Task: estimate the PBEsol result for pyrite-type ZnSe2.
Answer: birefringence (extraordinary less ordinary index) 0.000